single Ir atom adsorbed on Al(110) by transition-state theory on PBEsol (remark: the same calculation in r2SCAN+rVV10 missed its lab check on barriers; the adatom is metastable, as it's lower once it enters or rearranges the surface; the prefactor is assumed, and may be tenfold off) => site-exchange rate per path with a top-layer atom, 25 °C 420000 s⁻¹, site-exchange rate per path with a top-layer atom, 100 °C 1.5e+07 s⁻¹, site-exchange rate per path with a top-layer atom, 250 °C 9e+08 s⁻¹, site-exchange rate per path with a top-layer atom, 400 °C 9.4e+09 s⁻¹
single Cu adatom on W(110) with Zn in a quarter of its top layer by transition-state theory on RPBE (remark: not checked against measurements; the added element's arrangement is assumed; the prefactor is assumed, and may be tenfold off) => site-exchange rate per path with a top-layer atom, 25 °C 59 s⁻¹, site-exchange rate per path with a top-layer atom, 100 °C 12000 s⁻¹, site-exchange rate per path with a top-layer atom, 250 °C 5.7e+06 s⁻¹, site-exchange rate per path with a top-layer atom, 400 °C 1.8e+08 s⁻¹
single W atom adsorbed on Cu(110) at a biaxial strain of −1.5% by transition-state theory on PBEsol with r2SCAN+rVV10's prefactor (remark: not checked against measurements; the adatom is metastable, as it's lower once it enters or rearranges the surface; the adatom is partly embedded, or the surface buckles under it; the prefactor is assumed, and may be tenfold off; only a scale, as the barrier is under 3 kT) => site-exchange rate per path with a top-layer atom, 25 °C 4.5e+12 s⁻¹, site-exchange rate per path with a top-layer atom, 100 °C 4.8e+12 s⁻¹, site-exchange rate per path with a top-layer atom, 250 °C 5.1e+12 s⁻¹, site-exchange rate per path with a top-layer atom, 400 °C 5.3e+12 s⁻¹
single Zr atom adsorbed on Pt(100) by transition-state theory on RPBE with r2SCAN+rVV10's prefactor (remark: the same calculation in r2SCAN+rVV10 missed its lab check on barriers; the prefactor is assumed, and may be tenfold off) => site-exchange rate per path with a top-layer atom, 25 °C 41000 s⁻¹, site-exchange rate per path with a top-layer atom, 100 °C 1.6e+06 s⁻¹, site-exchange rate per path with a top-layer atom, 250 °C 1e+08 s⁻¹, site-exchange rate per path with a top-layer atom, 400 °C 9.9e+08 s⁻¹